Q: What does PBEsol+U+SOC give for the (010) facet of orthorhombic MoInO4 [Cmmm, No. 65] (6.8 Å film) (remark: doubtful: it includes the strain energy of another functional's geometry)?
A: The specific surface energy is 0.68 J/m².

Q: What does r²SCAN give for Pb substituting for Ga (site 2 of 6) in Ga6AlSb7 [Cm] (1 in 18)?
A: The length of lattice vector a is 7.586 Å, the lattice constant b is 4.381 Å, the lattice parameter c is 25.01 Å, the mean distance between the dopant and its 4 nearest neighbours is 2.921 Å and the change in cell volume per atom is 2.234 %.

Q: What does HISS give for a neutral zirconium vacancy (V_Zr) (site 1 of 2) in orthorhombic Zr3NbC4 [Cmmm, No. 65] (32-atom cell)?
A: The density of electronic states g(E) within roughly 0.4 eV on either side of the Fermi level is 0.133 states/eV per atom.

Q: What does r²SCAN give for a neutral aluminum vacancy (V_Al) in rhombohedral Zn2CrAl3O8 [R-3m, No. 166] (28-atom cell)?
A: The mean outward relaxation of the nearest neighbours around the defect is 0.203 Å and the largest host-atom relaxation distance is 0.290 Å.